First-principles data

crystal	space group	functional	remark	energy of mixing from MgTe and CaTe in the F-43m structure [meV/atom]
calcium magnesium telluride (CaMgTe2)	P-4m2	DFT (r2SCAN)	doubtful: the cell and its end members may not have kept one structure	29.31